Computed values

Within rev-vdW-DF2, inward migration of atomic nitrogen at the (10-11) surface of ruthenium (most weakly bound atom of a 4.5 atoms/nm² N adlayer (3 per cell), the rest remaining adsorbed, from its most stable subsurface site within 2.15 Å of the surface to its most stable site at a depth of 2.15–4.3 Å) (remark: not checked against measurements; not the effective barrier, as the route passes a lower minimum that would trap the atom) is found to have an energy of the saddle point relative to the starting site (without zero-point energy) of 1.91 eV.
An In atom (with a share of the trapped electrons; neighbours O at 2.18 and 2.19 Å; nearest metal Zn at 3.06 Å; 3.56 Å from the defect) at interstitial H (charge -1; as a hydroxyl; nearest metals Zn at 2.4 Å, In at 2.5 Å, Zn at 2.6 Å, Zn at 3.0 Å and In at 3.0 Å) in amorphous phase of In-Ga-Zn-O with 2:1:2 cation stoichiometry was studied in HSE06 ΔSCF on r2SCAN geometries (remark: not checked against measurements; a learned potential made the glass; it may ionize in a larger cell; metals trap two of the electrons, and in HSE06 such forms are almost never as stable as charge +1; includes a lasting rearrangement of the glass; without the cell's charged background, about 0.2 eV higher per unit of positive charge), where its core-level In 3d binding-energy shift (relative to its element's mean in the defect-free film) equals -0.67 eV.
Within ωB97M-V/SMD//B3LYP-D4 with 12 explicit outer waters, [Ce(C3H2O4)3(H2O)2]³⁻ dissolved in water (square antiprismatic, doublet, ligand bound by 6 carboxyl O; ligand, in any protonation state: malonate) is found to have a total intrinsic atomic orbital charge on the outer waters of -0.67 e.
Within DD-PBE0 on HSE06 geometries, Ge on Si's site next to Ge on Si's site in β-Si3N4 (space group P63/m) (charge -1, spin 1/2, about C1 symmetry, nucleus: Si with 4 N at 1.66 to 1.74 Å, 3.07 Å from the atom with the most spin) (remark: this charge is never the stable one; the isotropic part lacks core polarization) is found to have an isotropic ²⁹Si hyperfine coupling a of -40.8 MHz and an axial ²⁹Si hyperfine coupling b (A∥ = a + 2b) of -4.57 MHz.
Within HSEsol, Nb at the Ga position in wurtzite gallium(III) nitride (lowest formation energy configuration for each q) (remark: not checked against measurements) is found to have a relaxation volume (charge +1, Fermi level at the valence band top) of 5.8 Å³, a relaxation volume (charge +1, Fermi level at the conduction band bottom) of 11.6 Å³, a slope of the formation energy with tensile biaxial strain in the (001) plane (charge +1, Fermi level at the valence band top) of -190 meV/%, a slope of the formation energy with tensile strain under uniaxial stress along [100] (charge +1, Fermi level at the valence band top, minimum over orientations) of -68 meV/% and a slope of the formation energy with tensile strain under uniaxial stress along [100] (charge +1, Fermi level at the valence band top, maximum over orientations) of -55 meV/%.
The etch step (*Si)Si(OH)3 + H2O(g) → *SiH + Si(OH)4(g) (H2O breaking the last Si-Si back bond; once the site has reacted with 2 H2O) on Si(110):H (1 H per top Si) (1.25 nm² slab model) was studied in rev-vdW-DF2//r2SCAN+rVV10 (remark: not checked against measurements), where its adsorption energy before reaction (negative if bound) equals -0.47 eV.
The reaction Si-H + HCl → Si-Cl + H2 of one molecule with one Si-H bond in hydrogenated amorphous silicon, with 10% H (modelled as H12Si108) (at one 1.5 Å bond picked as typical, with the attacked Si bonded to H at 1.50, Si at 2.38, Si at 2.39 and Si at 2.41 Å, and the leaving H to 1 Si) was studied in transition-state theory on r2SCAN+rVV10 (remark: not checked against measurements; a learned potential made the glass; may be several orders of magnitude too high; no tunnelling or back reaction), where its log10 of the rate constant in s⁻¹ (once the molecule is beside the bond, 25 °C) equals 6.2.
A complex of Si at the Hf position and W at the Hf position in monoclinic hafnium dioxide (spin-polarized, total moment 1 μB at charge state -1 and 2 μB at charge state -2, not the lowest-energy structure but a metastable one at charge state -2) was studied in DD-r2SCAN (remark: may be a broken-symmetry spin state; the host also self-traps holes; such values missed their lab check), where its vertical emission energy if radiative (hole capture at charge -2) equals 4.44 eV.
Within rev-vdW-DF2, the band of the C-O stretch of CO bonded to Ru (the lower in wavenumber of 2 such; one mode per cell) at the reacting site after the step O-Ru(C5H5)(CO)2* + H2O → O-Ru(OH)(CO)2* + CpH (earlier: RuCpEt(CO)2 binds at O-H and loses Et as C2H6) on α-cristobalite SiO2(101) with 4.9 single silanols per nm² (1.6 nm² cell) (remark: the product may have lower forms) is found to have a mean length of the stretching bonds of 1.156 Å.
Within HSE, Be on Si's site next to Cl on C's site in 4H-SiC (space group P63mc) (4H polytype, charge 0, spin 1/2, on the hexagonal site of C and the quasi-cubic site of Si, about C1 symmetry, nucleus: Si with 4 C at 1.88 to 1.89 Å and 1 Si at 2.63 Å, 2.63 Å from the atom with the most spin) (remark: rough, as it's sensitive to the k-mesh; the isotropic part lacks core polarization) is found to have an isotropic ²⁹Si hyperfine coupling a of -37.8 MHz and an axial ²⁹Si hyperfine coupling b (A∥ = a + 2b) of -1.45 MHz.
Within r2SCAN+rVV10, the band of the skeletal bend at CH bonded to two C and Ru (mixed with the antisymmetric Ru-C stretch of CH bonded to two C and Ru; the lower in wavenumber of 2 such; 2 modes per cell) at the reacting site after the step RuCp2 → Ru(C5H5)* + C5H5* on bare Rh(111) (1.0 nm² cell) (remark: such values missed their lab check in r2SCAN+rVV10; the product may have lower forms) is found to have a harmonic wavenumber (intensity-weighted mean) of 574 cm-1 and a harmonic wavenumber with D in place of H of 504 cm-1.
An O atom (neighbours Zn at 1.87 Å (which has 3 O), Ga at 1.88 Å (4 O), In at 2.01 Å (5 O); 4.05 Å from the defect) at an O vacancy holding one H (charge 0; as H on metal; the missing O was bonded to 2 In, 1 Ga and 1 Zn; nearest metals Ga at 1.8 Å, In at 2.0 Å, In at 2.5 Å, Zn at 2.6 Å and In at 3.2 Å) in amorphous InGaZnO4 of low density (5.53 g/cm³) was studied in r²SCAN (remark: not checked against measurements; a learned potential made the glass; this form is never the stable one in HSE06), where its isotropic ¹⁷O hyperfine coupling equals -41.3 MHz, its principal ¹⁷O hyperfine value (smallest in size) equals -28.1 MHz, its principal ¹⁷O hyperfine value (middle in size) equals -28.5 MHz and its principal ¹⁷O hyperfine value (largest in size) equals -67.4 MHz.
Within LAK on r2SCAN geometries, an O atom (bonded to 1 In and 3 Zn; 3.15 Å from the defect) at an O vacancy (charge 0; the missing O was bonded to 4 Zn; nearest metals Zn at 1.6 Å, Zn at 1.7 Å, Zn at 1.8 Å, Zn at 2.4 Å and Zn at 3.4 Å) in amorphous In-Zn mixed oxide with a molar In-to-Zn ratio of 1:2 (remark: such values missed their lab check; a learned potential made the glass; the sign means little, as η is near 1) is found to have a quadrupole coupling C_Q of ¹⁷O of -1.38 MHz.
W on Hf's site in HfZrO4 (space group P-1) (an ordered alloy) was studied in DD-RSH-CAM, where its distance from the W atom to its nearest neighbour, O (charge -3) equals 2.05 Å, its displacement of the W atom from the lattice site (charge -3) equals 0.60 Å, its distance from the W atom to its nearest neighbour, O (charge -4) equals 2.07 Å and its displacement of the W atom from the lattice site (charge -4) equals 0.67 Å.
A complex of Ca at the Al position and Ge at the Al position in alpha-aluminium oxide (lowest formation energy configuration for each q) was studied in DD-r2SCAN (remark: not checked against measurements), where its relaxation volume (charge 0) equals 12.6 Å³, its slope of the formation energy with tensile biaxial strain in the (001) plane (charge 0) equals -431 meV/% and its slope of the formation energy with tensile strain under uniaxial stress along [100] (charge 0) equals -152 meV/%.
Pd on Ni's site in amorphous Ni50Zr50 (mean over sites) was studied in PBEsol on r2SCAN geometries (remark: the same calculation in r2SCAN missed its lab check; a learned potential made the glass; only 1 site gave a value; sites were chosen for an easy hop of the host's atom), where its activation energy of the vacancy hop relative to Ni's own (barrier difference less binding) equals 0.01 eV.
Within r2SCAN+rVV10//rev-vdW-DF2, the Langmuir–Hinshelwood step MoO2F2* + Si* → MoO2F* + SiF* on the (110) surface of Mo precovered with 10.7 Si per nm² (lateral cell area: 1.12 nm²) (remark: the same calculation in rev-vdW-DF2 missed its lab check on clean surfaces' barriers; the surface itself rearranges) is found to have an energy of the transition state less that on the clean surface, both relative to the gas of 2.01 eV.
F on O's site next to Si on Y's site in cubic Y2O3 (space group Ia-3) (charge +2, C1 symmetry, local vibrational mode: the highest of 4, mainly a stretch of O-Si) was studied in r²SCAN (remark: its lab check passed, but had no case like this), where its harmonic wavenumber equals 793 cm-1, its harmonic wavenumber (³⁰Si in place of ²⁸Si at the defect's Si) equals 782 cm-1 and its harmonic wavenumber (¹⁸O in place of ¹⁶O at an O 1.68 Å from the defect's Si) equals 770 cm-1.
Within PW6B95-D3(BJ)//ωB97X-D3(BJ), the entrance-channel complex of the gas-phase RhCl(PF3)2 + SiH2I2 → RhI(PF3)2 + SiH2ClI exchange reaction (2S+1 = 1) (remark: not checked against measurements) is found to have an enthalpy at 298 K relative to the separated reactants of -92.8 kJ/mol.
Within r²SCAN, heavily Cd-doped 4H-SiC (P6_3mc) with 2.78% substitution on the C sublattice (1.3×10²¹ cm⁻³) (periodic array of neutral dopants, site beside 4 Si (hexagonal), at the undoped r2SCAN lattice, a competing form, moved to the site beside 4 Si (quasi-cubic), site symmetry 3m) (remark: not checked against measurements) is found to have an energy relative to the preferred form with site symmetry 3m of 0.20 eV, a mean nearest-neighbor distance of Cd of 2.251 Å, a shortest nearest-neighbor distance of Cd of 2.228 Å, a longest nearest-neighbor distance of Cd of 2.259 Å, a displacement of Cd from the lattice site of 0.08 Å and a magnetic moment per dopant of 0.20 μB.
Within r2SCAN with HSE06 band edges, an interstitial Ar atom in ordered inverse spinel zinc orthostannate (space group P4122) (under the most favourable growth conditions for the dopant, Δμ_Ar = 0 eV relative to the elemental phase) (remark: a lower state may be missing; not checked against measurements) is found to have a formation energy with Fermi level at valence band top (charge +1) of 4.34 eV, a formation energy with Fermi level at valence band top (charge 0) of 5.80 eV and a formation energy with Fermi level in mid gap of 5.80 eV.
Within r²SCAN, Hf on La's site next to N on O's site in hexagonal La2O3 (space group P-3m1) (charge +3, at a 4-fold site of O, C1 symmetry, atom: the defect's N, with 1 O, 1 Hf and 3 La as neighbours) is found to have a single-atom (Einstein) wavenumber (stiffest axis, with all other atoms held) of 814 cm-1, a single-atom (Einstein) wavenumber (middle axis, with all other atoms held) of 386 cm-1 and a single-atom (Einstein) wavenumber (softest axis, with all other atoms held) of 290 cm-1.
Within PBEsol on HSE06 geometries, Ti at the Mg position in B1 magnesia (charge 0, spin 1, about C2h symmetry, nucleus: Ti with 6 O at 2.14 to 2.19 Å, part of the defect and with the most spin) (remark: transition-metal guests' couplings missed their lab check; much of the isotropic part may be the PAW potential's error; the orbital term is left out, and may be large) is found to have an isotropic ⁴⁷Ti hyperfine coupling a of 30.2 MHz.
cation-codoped polar orthorhombic Hf0.5Zr0.5O2 containing Y (3.12% of cation sites) and P (3.12% of cation sites) (stress-free, one Hf15Zr15YPO64 SQS, most favourable unconstrained ferroelectric reversal path identified in a cell of 32 f.u.) was studied in GGA-PBEsol (remark: not checked against measurements; its saddle is one of uniform reversal), where its switching barrier equals 19.5 meV per formula unit.